DFT results

With DFT (PBEsol), we obtain for an oxygen substitutional on nitrogen (O_N) (site 1 of 2) in β-silicon nitride (P6₃/m, No. 176) (O doping level: 12.5%) a unit cell dimension a of 7.744 angstrom, a cell length c of 2.896 angstrom, a ⟨d⟩ from the doped site to its 3 NNs of 1.821 angstrom and a ΔV_atom/V_atom of 2.554 %.
With DFT (PBEsol), we obtain for hafnium oxide (P4₂/nmc, No. 137) ((001) biaxial strain, ε_∥ = +0.5%) a unit cell dimension a of 3.570 angstrom and a cell length c of 5.120 angstrom.
Calculations on a tellurium substitutional on selenium (Te_Se) in ordered InSe₀.₅S₀.₅ (R3m, No. 160) (1 of 7 replaced) with PBE+D3(BJ) yield a unit cell dimension a of 3.980 angstrom, a cell length c of 24.68 angstrom, a ⟨d⟩ from the doped site to its 3 NNs of 2.805 angstrom and a ΔV_atom/V_atom of 1.652 %.
Calculations on ordered Ta₀.₅Nb₀.₅WAs₄ (Cm, No. 8) with DFT (r2SCAN) yield a unit cell dimension a of 13.59 angstrom, a cell length b of 3.388 angstrom, a cell length c of 9.228 angstrom, a volumetric mass density of 9.768 g/cm^3, a ⟨d_NN⟩ of 2.579 angstrom and a ∠(a, c) of the conventional cell of 96.73 °.
Calculations on Li₂Si (R-3m, No. 166) with DFT (r2SCAN) yield a unit cell dimension a of 4.333 angstrom and a cell length c of 18.45 angstrom.
Calculations on a zinc substitutional on aluminum (Zn_Al) (6-fold site) in alumina (R3m, No. 160) (1 of 14 replaced) with DFT (r2SCAN) yield a unit cell dimension a of 3.022 angstrom, a cell length c of 17.31 angstrom, a ⟨d⟩ from the doped site to its 6 NNs of 2.102 angstrom and a ΔV_atom/V_atom of 1.077 %.
With DFT (PBEsol), we obtain for Hf substituting for Ti in A15 Ti3Ir (Pm-3n) (8.33% Hf) a unit cell dimension a of 4.984 angstrom, a ⟨d⟩ from the doped site to its 14 NNs of 2.922 angstrom and a ΔV_atom/V_atom of 1.965 %.
Calculations on ordered Mg₀.₅Zn₀.₅Se (P-4m2, No. 115) with DFT (PBE) yield a unit cell dimension a of 4.141 angstrom and a cell length c of 5.887 angstrom.
Calculations on N substituting for O (4-fold site) in YNbO4 (P2/c) (6.25% N) with DFT (PBEsol) yield a unit cell dimension a of 5.056 angstrom, a cell length b of 5.417 angstrom, a cell length c of 5.339 angstrom, a mean dopant–nearest-neighbour distance of 1.973 angstrom and a ΔV_atom/V_atom of 0.783 %.
With DFT (PBEsol), we obtain for a magnesium substitutional on zinc (Mg_Zn) in wurtzite zinc selenide (P6₃mc, No. 186) (1 of 18 replaced) a unit cell dimension a of 3.992 angstrom, a cell length c of 6.557 angstrom, a ⟨d⟩ from the doped site to its 4 NNs of 2.541 angstrom and a ΔV_atom/V_atom of 0.923 %.
With DFT (PBEsol), we obtain for a zinc substitutional on nickel (Zn_Ni) in MgNiH₂ (P4/mmm, No. 123) (doped with 12.5% zinc, biaxially strained by +1% in the ordered crystal's own (001) plane) a unit cell dimension a of 3.285 angstrom, a cell length c of 3.271 angstrom, a ⟨d⟩ from the doped site to its 4 NNs of 1.867 angstrom and a ΔV_atom/V_atom of 4.716 %.
With DFT (PBE), we obtain for ordered Sn₀.₂Si₀.₃Ge₀.₅ (Cm, No. 8) a unit cell dimension a of 7.157 angstrom, a cell length b of 4.133 angstrom and a cell length c of 17.11 angstrom.
With DFT (PBEsol), we obtain for a phosphorus substitutional on sulfur (P_S) in Sc₂FeO₃S (P-6m2, No. 187) (1 of 4 replaced) a unit cell dimension a of 3.304 angstrom, a cell length c of 10.69 angstrom, a ⟨d⟩ from the doped site to its 6 NNs of 2.644 angstrom and a ΔV_atom/V_atom of 1.042 %.
With rVV10, we obtain for ordered Mo₀.₅W₀.₅Te₂ (P-6m2, No. 187) a unit cell dimension a of 3.598 angstrom and a cell length c of 14.24 angstrom.
With rev-vdW-DF2, we obtain for an iodine substitutional on tellurium (I_Te) (site 4 of 4) in ordered W₀.₂₅Mo₀.₇₅Te₂ (P-6m2, No. 187) (1 of 24 replaced) a unit cell dimension a of 3.530 angstrom, a cell length c of 28.16 angstrom, a ⟨d⟩ from the doped site to its 3 NNs of 2.818 angstrom and a ΔV_atom/V_atom of -0.240 %.
Calculations on a nitrogen substitutional on silicon (N_Si) (next to 3 Ge and 1 Si) in ordered Si₀.₆₂₅Ge₀.₃₇₅ (P-43m, No. 215) (1 of 20 replaced) with DFT (PBEsol) yield a unit cell dimension a of 5.450 angstrom, a ⟨d⟩ from the doped site to its 4 NNs of 2.072 angstrom and a ΔV_atom/V_atom of -3.260 %.